Simulation summary

| Formula | Symmetry | System | experiment | Theory | Remark | Result |
|---|---|---|---|---|---|---|
| TiHfCN (11-20) surface | R3m, #160 | film thickness 9.4 Å | - | r²SCAN | - | DOS within ~0.2 eV of EF 0.371 states/eV per atom |
| MgCdZn2O4 | Pm, #6 | - | - | DFT-LDA | - | calculated maximum gap around the Fermi energy 0.647 eV; calculated energy separation between the highest filled and lowest empty states 0.647 eV |
| SnSi2Ge3 | P2, #3 | Al atom occupying a Si lattice site (Al_Si) (site 1 of 3), 1/8 substitution | - | GGA-PBEsol | doubtful | substitution energy 0.15 eV |
| beta-silicon nitride (0001) surface | P6_3/m, #176 | film thickness 7.3 Å | Si3N4 (phase not stated): mean surface energy = 1.8 J/m² (clean powder) | AM05 | doubtful: it includes the strain energy of another functional's geometry | surface energy γ 2.93 J m-2 |
| ZnSiN2 | R3m | - | - | MACE-MPA-0 (machine-learned potential) | - | second-order elastic constant C44 68.48 GPa |
| GaInO3 | R-3 | (0001) surface, 18.8 Å film | - | PBE+D4 | - | electron affinity 4.41 eV |
| Zr3NbC4 | R-3m | - | - | GGA-PBE | - | a-axis lattice constant 3.286 Å; cell length c 32.25 Å |
| 4H-SiC | P63mc | - | SiC (cubic, F-43m): smallest direct gap = 6.0 eV (300 K) | PBE0@PBE | - | calculated min. direct gap 5.076 eV |
| WAl12 (001) surface | Im-3, #204 | film thickness 7.5 Å | - | GGA-PBEsol | - | mean nearest-neighbor separation 2.674 Å; slab thickness d between the centres of the outermost atoms 6.306 Å; separation of the closest pair of atoms 2.644 Å |
| WMnCo2P2 | Pmn2_1, #31 | - | - | r²SCAN | doubtful: it includes the strain energy of another functional's geometry | formation energy from the elements -0.51 eV per atom |
| HfTiSi2 | P2_1/m, #11 | neutral Hf self-interstitial (Hf_i), 32-atom host supercell, chemical potentials taken from the elemental phases | - | r²SCAN | doubtful: it includes the strain energy of another functional's geometry | defect formation enthalpy ΔHf 4.50 eV |
| WMoS2Te2 | Cm | sheet, 1 layer | - | r2SCAN+rVV10 | - | ionization potential (IP) 5.26 eV |
| LiAuI4 | P2_1/c, #14 | neutral Li on the Au site (Li_Au), 24-atom host supercell, chemical potentials taken from the elemental phases | - | MACE-MPA-0+D3(BJ) (machine-learned potential) | - | defect formation enthalpy ΔHf -1.61 eV |
| Sr2H2ClBr | P4mm, #99 | Se atom occupying a Cl lattice site (Se_Cl), 1/4 substitution | - | PBE+D3(BJ) | - | calculated maximum gap around the Fermi energy 2.933 eV; calculated energy separation between the highest filled and lowest empty states 0.000 eV |
| Al2PAs | Pmn2_1, #31 | - | - | GGA-PBEsol | doubtful | ε(0) 11.0 |
| NaScO2 | R-3m, #166 | Cd atom occupying a Na lattice site (Cd_Na), +4.5% (0001) epitaxial strain, dopant fraction 1/7 | - | mBJ | - | total spin moment per cell 1 Bohr magnetons; maximum local spin moment 0.351 Bohr magnetons |
| InGaPAs (010) surface | Cm, #8 | film thickness 6.2 Å | - | GGA-PBE | - | surface energy γ 0.58 J m-2 |
| monoclinic hafnia (001) surface | - | film thickness 5.3 Å | - | MACE-MPA-0 (machine-learned potential) | - | surface energy γ 0.98 J m-2 |
| GaAl2P3 | Imm2, #44 | - | - | MACE-MPA-0+D3(BJ) (machine-learned potential) | - | bulk modulus B0 96 GPa |
| L11 PtPd (11-20) surface | R-3m, #166 | film thickness 9.6 Å | - | PET-OMAD-S (machine-learned potential) | - | surface energy γ 2.05 J m-2 |
| wurtzite aluminum phosphide (11-20) surface | - | film thickness 9.7 Å | bulk AlP (F-43m): smallest direct gap = 3.6 eV (298 K, at zone centre) | GGA-PBEsol | - | calculated min. direct gap 1.831 eV |
| VSeO4 | P2_1/c, #14 | neutral missing Se atom (Va_Se), supercell of 48 atoms | - | GGA-PBEsol | - | calculated maximum gap around the Fermi energy 1.344 eV; calculated energy separation between the highest filled and lowest empty states 0.000 eV |
| NaH | I4/mmm | Ba substituting for Na, under +1% of biaxial strain in the (001) plane, 1 in 16 | - | WC | doubtful: a missing or small moment may come from starting with too little spin, or none | total spin moment per cell 0.000 Bohr magnetons; maximum local spin moment 0.000 Bohr magnetons |
| YScGeSiO7 | P1, #1 | - | - | GGA-PBEsol | - | Voigt–Reuss–Hill shear modulus 52.85 GPa; Young's modulus (Voigt–Reuss–Hill average) 140.3 GPa; highest Γ-point phonon frequency of the simulation cell 973.5 cm⁻¹; mixing energy relative to Sc2GeSiO7 and Y2GeSiO7 in the Cm structure -3.209 meV/atom; Poisson's ratio (Voigt–Reuss–Hill average) 0.328; polycrystalline longitudinal sound velocity 7.039 km/s |